DFT results

compound  space group  theory  energy to lift an f electron into the empty bands, in the Hubbard-I limit [eV]
monoclinic CaEuN₂  C2/m  DFT (PBEsol)  6.4
monoclinic Pm₂SeO₆  P2₁/c  DFT (PBEsol)  6.7
tetragonal Ba₃Er₂O₅Cl₂  I4/mmm  DFT (PBEsol)  6.0
NpGaGe2  P4/mmm  DFT (PBEsol)  0.7
Th3P4-type U₃Sb₄  -  DFT (PBEsol)  3.8
hexagonal UPt₃  P6₃/mmc  DFT (PBEsol)  2.8